P63mc 4H-SiC with 0.781% substitution of C by Te (3.8×10²⁰ cm⁻³), periodic array of neutral dopants, site beside 4 Si (hexagonal), at the undoped r2SCAN lattice, lowest competing form, moved to the site beside 4 Si (quasi-cubic), site symmetry m | r²SCAN (remark: not checked against measurements) | energy relative to the preferred form with site symmetry m 0.18 eV | interatomic distance from Te averaged over its first nearest neighbors (1NN) 2.393 Å | minimum nearest-neighbor bond length d_min of Te 2.352 Å | longest Te nearest-neighbor bond length 2.505 Å | Te offset from the regular lattice position 0.16 Å
Sb-doped MgZnO₂ (Pmc2₁), 6.25% Sb_Zn, 1.3×10²¹ cm⁻³, ordered alloy, periodic array of neutral dopants, at the undoped r2SCAN lattice, second-lowest competing form, site symmetry m | r²SCAN (remark: not checked against measurements) | energy relative to the preferred form with site symmetry m 0.08 eV | interatomic distance from Sb averaged over its first nearest neighbors (1NN) 2.234 Å | minimum nearest-neighbor bond length d_min of Sb 2.174 Å | longest Sb nearest-neighbor bond length 2.265 Å | Sb offset from the regular lattice position 0.31 Å | net magnetisation per impurity atom 0.96 μ_B
Br-substituted 2H-MoS₂ (P63/mmc, 1% of S replaced, N_Br = 3.7×10²⁰ cm⁻³), bulk layered crystal, periodic array of neutral dopants, at the undoped r2SCAN+rVV10 lattice, a competing form, site symmetry 3m | r2SCAN+rVV10 (remark: not checked against measurements) | energy relative to the preferred form with site symmetry m 0.04 eV | interatomic distance from Br averaged over its first nearest neighbors (1NN) 2.634 Å | Br offset from the regular lattice position 0.28 Å | net magnetisation per impurity atom 0.94 μ_B
P63mc 4H-SiC with 1.56% substitution of C by O (7.6×10²⁰ cm⁻³), periodic array of neutral dopants, site beside 4 Si (quasi-cubic), at the undoped r2SCAN lattice, lowest competing form, site symmetry m | r²SCAN (remark: not checked against measurements) | energy relative to the preferred form with site symmetry m 0.08 eV | interatomic distance from O averaged over its first nearest neighbors (1NN) 2.041 Å | minimum nearest-neighbor bond length d_min of O 1.676 Å | longest O nearest-neighbor bond length 2.408 Å | O offset from the regular lattice position 0.72 Å